amorphous In-Zn mixed oxide with a molar In-to-Zn ratio of 1:5, Zn atom (neighbours O at 1.95, 1.95 and 2.02 Å; H at 1.68 Å; nearest metal Zn at 3.02 Å; 1.68 Å from the defect) at an O vacancy holding two H (charge 0; as two H on metals; the missing O was bonded to 2 In and 2 Zn; nearest metals Zn at 1.9 Å, In at 2.2 Å, In at 2.5 Å, Zn at 2.7 Å and Zn at 3.6 Å) | HSE06 ΔSCF on r2SCAN geometries (remark: not checked against measurements; a learned potential made the glass) | Zn 2p core-level shift (CLS) from the mean Zn binding energy in the pristine film 0.10 eV
intermediate in the aqueous cleavage of the Si-O bond of Si(OH)3-OH by F⁻, 1 further explicit water, etchant at 1 mol/L, associative path; at this point: adduct | ωB97M-V/SMD//B3LYP-D4 | WBI of the Si–O bond to the leaving group 0.55 | q_IAO(central Si) 1.90 e | partial charge on the leaving oxygen from intrinsic atomic orbital analysis -0.92 e | Wiberg bond order of the new Si–F bond 0.45
AlH(CH₃)₂* dissociation to AlH(CH₃)* + CH₃* on Sc-precovered Al₃Sc(111) (Al/Sc termination, 10.3 Sc adatoms nm⁻²), 1.16 nm² of surface per periodic cell | harmonic transition-state theory on r2SCAN+rVV10//rev-vdW-DF2 (remark: the same calculation in rev-vdW-DF2 missed its lab check on clean surfaces' barriers; the program warned about an electronic state; it may split as it lands; further bonds break past the saddle) | lg(k_fwd/s⁻¹) at 200 °C 10.7 | lg(k_fwd/s⁻¹) at 300 °C 11.2 | lg(k_fwd/s⁻¹) at 400 °C 11.5
amorphous In-Zn mixed oxide with a molar In-to-Zn ratio of 1:2, O atom (bonded to 1 In and 3 Zn; 3.96 Å from the defect) at interstitial H (charge +1; as a hydroxyl; nearest metals Zn at 2.4 Å, Zn at 2.4 Å, Zn at 2.5 Å, Zn at 2.6 Å and In at 2.6 Å) | r²SCAN (remark: not checked against measurements; a learned potential made the glass; without the cell's charged background, about 0.2 eV higher per unit of positive charge; with the core hole its sign may differ) | initial-state O 1s core-level shift (CLS) from the mean O binding energy in the defect-free film 0.67 eV | initial-state O 1s core-level binding energy shift relative to the same atom in the defect-free structure 0.50 eV
interstitial H near the interface of orthorhombic Hf0.5Zr0.5O2(100) on amorphous Al2O3, 3.6 Å into the amorphous Al2O3 from interface 1, bonded to 1 O at charge +1, bonded to 2 Al at charge -1, Fermi level at the VBM of orthorhombic Hf0.5Zr0.5O2, against H2 molecules | HISS (remark: one site in one model; not checked against measurements) | formation energy (q = 0) 2.61 eV | formation energy (q = -1) 5.71 eV
clean Ta(110), reaction Cl* + SiH3* → SiH3Cl (ligand's removal by a reducing agent's fragment; following SiH3Cl → SiH3* + Cl*; the grafted Si is bonded to four Ta of the surface), cell cross-section 1.23 nm² parallel to the surface | r2SCAN+rVV10 (remark: not checked against measurements) | E_rxn to fully separated products 4.18 eV
cubic BN (F-43m) with C/(C+N) = 3.12% (2.7×10²¹ cm⁻³), periodically repeated neutral impurity with -43m point symmetry, at the pure host's r2SCAN lattice constants, SOC not included | LAK on r2SCAN geometries (remark: the same calculation in HSE06 missed its lab check; another form is close in energy, and other methods may prefer it) | computed change in E_g on adding as many holes to the undoped host in jellium 0.054 eV | optical effective mass for the same hole doping modelled by a uniform neutralising background instead of dopants 0.721 m0 | ħω_p (unscreened, undoped host with jellium background, equal hole density) 2.25 eV
zinc blende GaN co-doped with 6.25% Mg and 2.08% Mo on the cation sites, stress-free, Ga₄₄Mg₃MoN₄₈ SQS supercell, one configuration | GGA-PBEsol (remark: the same calculation in HSE06 missed its lab check) | computed band gap (counting any defect levels) 1.32 eV